DFT results

Formula  Space group  Theory  Bulk elastic modulus [GPa]
SrSnSeTe  Pmm2, No. 25  PBEsol  35